We ran PET-OMat-S (machine-learned potential) on Na2VF6 [C2/m] and found that its ΔE (vs. P-3m1 phase) is -24.86 meV/atom.

When L11 NiCu [R-3m] is calculated with LAK (remark: doubtful: it includes the strain energy of another functional's geometry), the heat of formation is 0.12 eV per atom.